Simulation summary

* CaY2O4 [Fd-3m], (100) surface, ending in half a plane of Ca over 2 O, from the bulk band edges: HSE06 hybrid DFT E_vac − E_CBM 0.18 eV
* Sb3AsSe6 [P21/m], (10-1) slab, terminated by Se over Sb, Se and Sb, from the bulk band edges: r²SCAN+rVV10 E_vac − E_CBM 4.95 eV
* SrPtAs [P63/mmc], (0001) slab, terminated by half a plane of Sr over PtAs: r2SCAN meta-GGA workfunction 1.50 eV
* TiFeRhAl [F-43m], substitutional Ge impurity at the Al site (Ge_Al), at the chemical potential limit most favorable to the defect: r²SCAN with HSE06 band edges defect formation energy E^f for a mid-gap Fermi level 1.21 eV